First-principles data

SOGGA run on Hf2Ti2SnS10 (C2/m), sheet, 1 layer finished: electron affinity (EA) = 5.61 eV
HSE06 run on Sr2InAs2 (Cc), neutral H at an interstitial site (H_{i}), 30-atom supercell, referenced to the pure elements (remark: doubtful: it includes the strain energy of another functional's geometry) finished: energy of formation = -0.36 eV
WC run on Na2LiTeF (P4/mmm) (remark: doubtful: the cell and its end members may not have kept one structure) finished: ΔE_mix vs. Pm-3m Na3TeF and Pm-3m Li3TeF = 37.62 meV/atom
r2SCAN+SOC run on AuCu2AlS4 (I-42m), Cd substituting for Al, 1 in 4 (remark: doubtful: it includes the strain energy of another functional's geometry) finished: substitutional energy = 2.15 eV
SCAN+rVV10 run on Ta6AlGe (Pm-3), Al-site Si (SiAl), sublattice concentration 1/4 finished: density of states N(E) averaged over approximately EF ± 0.4 eV = 0.951 states/eV per atom
PBEsol run on V6Ga2C (I4/mmm), neutral vanadium-site vacancy (v_{V}) (14-fold site), supercell size: 36 atoms (remark: doubtful: the average over energy may be far from the value at the Fermi level itself, and can even change the other way) finished: density of states N(E) averaged over approximately EF ± 0.4 eV = 0.803 states/eV per atom
optB88-vdW run on IrPdSi2 (Pmc21), (010) surface, 6.1 Å film finished: work function φ = 4.39 eV
v2-sregTM run on Ba2CaCdTi2Se8 (Pm) (remark: doubtful) finished: hole eff. mass (directional harmonic avg.) = 1.141 mₑ
vdW-DF-C09 run on Sr2Ca2Pt2Pd (R3m) finished: E_form = -0.71 eV atom⁻¹
r²SCAN run on Cs2HfF4Cl2 (C2/m), neutral Cl vacancy, 36-atom cell (remark: doubtful: differences from other cells or methods may come from unequal k-meshes, smearings or other settings) finished: maximum site-projected spin moment = 0.133 μB
PBE0 run on In5Al2As4Sb3 (Cm) finished: computed widest DOS gap near the Fermi level EF = 1.100 eV, computed HOMO-LUMO gap = 1.100 eV
PBEsol run on BaAgGa3(100) (I4mm), t_film = 9.0 Å (remark: doubtful) finished: density of states N(E) averaged over approximately EF ± 0.2 eV = 0.627 states/eV per atom